compound, space group, case, theory, result, measured
ordered Sc₀.₂₅In₀.₅Al₀.₂₅N, Amm2, -, DFT (r2SCAN), lattice constant a 3.399 Å; lattice constant b 6.882 Å; lattice constant c 9.522 Å; density 5.332 g/cm³; mean distance to the nearest neighbour 2.008 Å; shortest distance from Sc to its first shell of neighbours 2.051 Å, -
Al4P2AsSb, Amm2, +1.5% biaxial strain in the (001) plane, DFT (r2SCAN), lattice constant a 4.088 Å; lattice constant b 8.182 Å; lattice constant c 11.24 Å; density 3.238 g/cm³; mean distance to the nearest neighbour 2.443 Å; shortest distance from As to its first shell of neighbours 2.474 Å, -
Sr-Pd-Ga compound Sr₂PdGa₃, P6̄m2, -, DFT (PBEsol), lattice constant a 4.313 Å; lattice constant c 9.096 Å; density 5.561 g/cm³; mean distance to the nearest neighbour 2.769 Å; mean distance from Ga to its 3 nearest neighbours 2.490 Å, -
manganese selenide (MnSe), R3̄m, -, DFT (PBEsol), lattice constant a 3.750 Å; lattice constant c 9.141 Å; density 5.993 g/cm³; mean distance to the nearest neighbour 2.647 Å, MnSe (Fm-3m): density 5.55 g/cm³ (288 K)
NbAsS, Immm, +3% uniaxial strain along [001], DFT (PBEsol), lattice constant a 3.421 Å; lattice constant b 4.935 Å; lattice constant c 12.22 Å; density 6.435 g/cm³; mean distance to the nearest neighbour 2.505 Å; shortest distance from S to its first shell of neighbours 2.556 Å, -
Al₂B₂P₃As, P3m1, -, hybrid DFT (HSE06), lattice constant a 3.533 Å; lattice constant c 12.09 Å; density 3.092 g/cm³; mean distance to the nearest neighbour 2.123 Å, -
ordered In₀.₅Al₀.₅BN₂, Pm, -1.5% uniaxial strain along [001], DFT (r2SCAN), lattice constant a 4.767 Å; lattice constant b 2.902 Å; lattice constant c 5.197 Å; density 5.069 g/cm³; mean distance to the nearest neighbour 1.690 Å; shortest distance from Al to its first shell of neighbours 1.892 Å, -
ZnCu₂SiS₂Te₂, C2, -0.75% biaxial strain in the (001) plane, hybrid DFT (HSE06), lattice constant a 12.39 Å; lattice constant b 5.585 Å; lattice constant c 5.636 Å; density 5.077 g/cm³; mean distance to the nearest neighbour 2.319 Å; shortest distance from Si to its first shell of neighbours 2.164 Å, -
BiHg₃ClI₂, Pm, -, DFT (r2SCAN), lattice constant a 7.054 Å; lattice constant b 5.022 Å; lattice constant c 7.596 Å; density 6.912 g/cm³; mean distance to the nearest neighbour 2.763 Å; β of the conventional cell 100.8 °, -
ordered Ta₀.₅Nb₀.₅W₀.₅Mo₀.₅, I4/mmm, -1.5% biaxial strain in the (001) plane, DFT (r2SCAN), lattice constant a 4.487 Å; lattice constant c 13.07 Å; density 13.97 g/cm³; mean distance to the nearest neighbour 2.770 Å; shortest distance from W to its first shell of neighbours 2.776 Å; longest distance from W to its first shell of neighbours 2.786 Å, "unstrained Ta0.5Nb0.5W0.5Mo0.5 (bcc, Im-3m): density 13.7 g/cm³"
vanadium boride (VB₂), R3̄m, +0.8% uniaxial strain along [0001], DFT (r2SCAN), lattice constant a 2.928 Å; lattice constant c 20.18 Å; density 4.825 g/cm³; mean distance to the nearest neighbour 1.874 Å; shortest distance from B to its first shell of neighbours 1.691 Å; longest distance from B to its first shell of neighbours 1.788 Å, unstrained VB2 (P6/mmm): density 5.05 g/cm³
V-Ru-Zn compound V₂Ru₃Zn, P4/mmm, -, DFT (r2SCAN), lattice constant a 2.991 Å; lattice constant c 8.963 Å; density 9.745 g/cm³; mean distance to the nearest neighbour 2.543 Å; shortest distance from Zn to its first shell of neighbours 2.648 Å; longest distance from Zn to its first shell of neighbours 2.991 Å, -